First-principles data

* Bi2 Pd8 Si1 [C2/m, No. 12]: r²SCAN ⟨V_Bader⟩(Pd) 17.2 Å3, ⟨V_Bader⟩(Si) 9.5 Å3, ⟨V_Bader⟩(Bi) 19.4 Å3
* Ga3 Y1 Zn1 [C2, No. 5]: r²SCAN ⟨V_Bader⟩(Y) 17.1 Å3, ⟨V_Bader⟩(Zn) 16.6 Å3, ⟨V_Bader⟩(Ga) 19.5 Å3
* Fe1 Zn1 Zr1 [Imma, No. 74]: r²SCAN ⟨V_Bader⟩(Zr) 15.8 Å3, ⟨V_Bader⟩(Fe) 15.9 Å3, ⟨V_Bader⟩(Zn) 15.8 Å3
* Li1 O3 Ta1 [Pnma, No. 62]: r²SCAN ⟨V_Bader⟩(Li) 3.3 Å3, ⟨V_Bader⟩(Ta) 8.9 Å3, ⟨V_Bader⟩(O) 13.5 Å3